Computed values

(530)[001] symmetric tilt CSL boundary (Σ = 17) in diamond-lattice Ge / HSE06 (remark: not checked against measurements) / grain boundary energy: 0.562 J/m²